First-principles data

When InAl2GaAs3Sb (No. 1) (P1 order with 54% unlike pairs) is calculated with HSE06 (remark: doubtful: it includes the strain energy of another functional's geometry), the relative energy vs. the Cm ordering with 54% heteroatomic pairs is -4.526 meV per atom.